When a (0 1 0)-oriented surface of Bi4PO4Cl (space group #12) (3.9 Å slab) is calculated with DFT (PBE), the ionization potential is 4.6 eV.